We ran r2SCAN on the Σ27 (115)[1-10] symmetric tilt grain boundary in rock-salt HfN and found that its radius of the largest interstitial hole, to the nearest nucleus is 2.18 Å.
We ran PBE0-D3(BJ)//ωB97X-D3(BJ) on the gas-phase dissociative ionization e⁻ + ZnCl(NC4H8) → ZnCl⁺ + NC4H8 + 2 e⁻ (ligand: pyrrolidino) (remark: not checked against measurements) and found that its thermochemical threshold energy at 0 K is 11.61 eV.
When a substitutional C impurity at the Al site (C_{Al}) in 2H-AlN (charge +2, spin 1/2, about Cs symmetry, nucleus: N with 3 Al at 1.88 to 1.90 Å, with the most spin) is calculated with HSE06, the isotropic ¹⁴N hyperfine coupling a is 24.4 MHz, the axial ¹⁴N hyperfine coupling b (A∥ = a + 2b) is 37.6 MHz, the quadrupole coupling eQVzz/h of ¹⁴N is 5.83 MHz, the field-gradient asymmetry η is 0.04, the net spin on the atom (in its Voronoi cell) is 0.831 electrons and the net s spin on the atom (in its PAW sphere) is 0.019 electrons.
When a Ga atom (bonded to 4 O at 1.81 to 1.87 Å) in amorphous Ga-Zn oxide (Ga:Zn = 2:1) (defect-free, quenched sample 2) is calculated with r2SCAN (remark: such values missed their lab check; a learned potential made the glass), the quadrupole coupling C_Q of ⁷¹Ga is 16.0 MHz and the field-gradient asymmetry η is 0.31.
When an isolated pair of neutral Mg and Re atoms (lowest electronic state found, relative to the separate atoms) is calculated with scalar-relativistic ωB97M-V (remark: not checked against measurements), the interaction energy (0.6 Å apart) is 715.5 eV, the interaction energy (0.7 Å apart) is 418.8 eV and the interaction energy (0.8 Å apart) is 261.4 eV.
We ran B2GP-PLYP-D3(BJ)//ωB97X-D3(BJ) on the gas-phase ion-pair formation e⁻ + RhCl(NH2) → Rh(NH2)⁺ + Cl⁻ + e⁻ (remark: not checked against measurements; a ground state's spin is unsure) and found that its thermochemical threshold energy at 0 K is 7.42 eV.
We ran RPBE//rev-vdW-DF2 on Al(CH3CH(CH2)CH3)2Cp adsorbed on Al-terminated γ-TiAl(110) (remark: the same calculation in rev-vdW-DF2 missed its lab check; some starts fell apart, so it may be short-lived) and found that its formation energy (against Al(CH3CH(CH2)CH3)2Cp(g)) is 0.84 eV and its formation energy (against Al(s), CH4(g) and H2(g)) is 13.70 eV.
When an ordered monolayer of the phosphonic acid C11H23O3P (R-PO(OH)2 → RPO3H* + H*, R = undec-10-enyl, H* on a surface anion) on clean α-Al2O3(0001) surface (3.41 molecules per nm², 2 per cell) is calculated with optB88-vdW on rev-vdW-DF2 geometries (remark: not checked against measurements; protons moved, so the layer isn't quite the equation's product; includes a rearrangement of the surface), the reaction energy per molecule (from the uncoated surface and the gas, negative if favourable) is -4.83 eV.
We ran BEEF-vdW on rev-vdW-DF2 geometries on an ordered monolayer of the carboxylic acid C19H38O2 (R-COOH → RCOO* + ½ H2, R = octadecyl) on bare Mo(110) (3.58 molecules per nm², 1 per cell) (remark: not checked against measurements) and found that its work function of the uncoated surface is 4.79 eV.
We ran r²SCAN+rVV10 on a freestanding ZrO2 membrane with (110) faces and 8 cation layers, derived from the polar oIII polymorph (Pca2_1) (polar axis c, with 3 HCl taken up on each face per 37 Å² cell) (remark: not checked against measurements) and found that its effective coordination number in cation layer 1 (counted from the surface, mean of both faces) is 6.6, its effective coordination number in cation layer 2 (counted from the surface, mean of both faces) is 6.3, its effective coordination number in cation layer 3 (counted from the surface, mean of both faces) is 6.6 and its effective coordination number in cation layer 4 (counted from the surface, mean of both faces) is 6.6.
When ε-NiIn (space group P6/mmm) ((0001) top surface, current in that plane and perpendicular to [11-20], single crystal with fully diffuse surfaces) is calculated with r²SCAN + a Boltzmann size-effect model (remark: not checked against measurements; its bulk resistivity comes from a calculation that missed its lab check), the square-wire resistivity at 295 K (5 nm wide) is 108 μΩ cm, the square-wire resistivity at 295 K (10 nm wide) is 67.0 μΩ cm and the square-wire resistivity at 295 K (20 nm wide) is 45.5 μΩ cm.
We ran rev-vdW-DF2 on the reaction SiN(CH3)2* → N(CH3)2* + Si* on Si-terminated hexagonal MoSi2(10-11) (remark: this method missed its lab check) and found that its activation barrier from the adsorbed reactant is 0.81 eV.
When the dissociative attachment process e + ZnF2 → F⁻ + ZnF in the gas phase is calculated with CCSD(T)//ωB97X-D3(BJ) (remark: not checked against measurements), the thermochemical threshold energy at 0 K is 1.91 eV.
When the gas-phase dissociative electron attachment e⁻ + 1-C4F8 → C2F5 + C2F3⁻ (parent molecule: octafluoro-1-butene) is calculated with B2GP-PLYP-D3(BJ)//ωB97X-D3(BJ) (remark: not checked against measurements), the thermochemical threshold energy at 0 K is 2.19 eV.
We ran ωB97X-D3(BJ) on gaseous Co(CO)2(NO)(PH3)⁺ (doublet, cation of: dicarbonyl(nitrosyl)(phosphine)cobalt) and found that its highest Hirshfeld spin population on one carbonyl ligand is 0.02, its Hirshfeld spin population on the nitrosyl ligand is -0.77 and its Hirshfeld spin population on the phosphine ligand is 0.04.
We ran optB88-vdW//rev-vdW-DF2 on dissociation of adsorbed SiCl2F2 into SiCl2F* and F* on Si-terminated NbSi2(10-12) (remark: the same calculation in rev-vdW-DF2 missed its lab check) and found that its activation barrier from the adsorbed reactant is 0.90 eV and its energy of the transition state relative to the gas-phase reactant is 0.48 eV.
When one impact of a neutral 15 eV He atom on bare W(100) (incident along the normal, on a line that passes 0.35 Å from W 1.5 Å below the top and 1.87 Å from W 3.1 Å below the top, slab at 0 K, depths below the host's highest atom, negative above it) is calculated with r²SCAN molecular dynamics (remark: one trajectory, not a mean), the depth of the projectile (at 0.5 fs) is -2.77 Å, the depth of the projectile (at 2.9 fs) is -2.12 Å, the depth of the projectile (at 5.4 fs) is -1.47 Å, the depth of the projectile (at 7.9 fs) is -0.82 Å, the depth of the projectile (at 10.6 fs) is -0.18 Å and the depth of the projectile (at 14.2 fs) is 0.45 Å.
When the reaction MoF6 → MoF5* + F* at a full inhibitor layer of ethanol (bound by EtOH + OH* → C2H5O* + H2O; 3.4 per nm²), less one molecule per cell, on amorphous SiO2 with 4.1 OH per nm² (1.45 nm² cell, gas at 10 Pa) is calculated with transition-state theory on HSE06-D3(BJ)//r²SCAN+rVV10 (remark: not checked against measurements; one patch of a glass that a learned potential made; the slab has a lower form; with estimated vibrations), the log10 of the rate constant of the reaction from the adsorbed state in s⁻¹ (400 °C) is 3.2.
We ran rev-vdW-DF2 on the dissociation step *CHCNCH → *CHNC + *CH on the (10-11) facet of Ru (remark: this method missed its lab check) and found that its activation barrier from the adsorbed reactant is 0.69 eV.
When gaseous HfCl4(CO)⁻ (doublet, anion of: carbonyltetrachlorohafnium) is calculated with ωB97X-D3(BJ), the Hirshfeld spin population on the carbonyl ligand is 0.58.
When an In atom (bonded to 5 O at 2.05 to 2.30 Å) in a-In–Ga–Zn–O with cation ratio In:Ga:Zn = 2:2:1 (defect-free, quenched sample 7) is calculated with r2SCAN (remark: such values missed their lab check, which had only other elements; a learned potential made the glass), the quadrupole coupling C_Q of ¹¹⁵In is -384 MHz and the field-gradient asymmetry η is 0.10.
When polar o-Hf0.5Zr0.5O2 with 6.25% of the cations replaced by Dy and 1.56% of the O sites left vacant as compensation (stress-free, one quasi-random Hf15Zr15Dy2O63 cell, single domain, axis 1 the long one and 3 along the polarization as counted from fluorite) is calculated with r2SCAN (remark: not checked against measurements), the piezoelectric constant d33 is -1.7 pm/V, the piezoelectric constant d31 is -2.9 pm/V, the piezoelectric constant d32 is -2.5 pm/V, the piezoelectric constant d15 is -3.2 pm/V, the piezoelectric constant d24 is 7.6 pm/V and the piezoelectric constant d33,f of a clamped film (along c) is -3.40 pm/V.
When a Zn atom (bonded to 3 O; 3.95 Å from the defect) at an O vacancy (charge 0; the missing O was bonded to 1 Ga and 2 Zn; nearest metals Ga at 1.5 Å, Zn at 1.7 Å, Zn at 1.9 Å, Ga at 2.7 Å and Ga at 2.7 Å) in amorphous InGaZnO4 quenched at 270 K/ps is calculated with r2SCAN (remark: not checked against measurements; a learned potential made the glass; includes a lasting rearrangement of the glass; with the core hole its sign may differ), the initial-state Zn 1s binding-energy shift (relative to its element's mean in the defect-free film) is 0.97 eV and the initial-state Zn 1s binding-energy shift (relative to the same atom without the defect) is -0.04 eV.
We ran ωB97M-V//ωB97X-D3(BJ) on gaseous GaCl3(PMe3) (name: trichloro(trimethylphosphine)gallium) and found that its Cl 3p share of the orbital emptied by vertical ionization is 49 %, its P 3p share of the orbital emptied by vertical ionization is 31 %, its C 2p share of the orbital emptied by vertical ionization is 6 %, its H 1s share of the orbital emptied by vertical ionization is 5 %, its P 3s share of the orbital emptied by vertical ionization is 5 % and its root-mean-square radius of the orbital emptied by vertical ionization is 2.4 Å.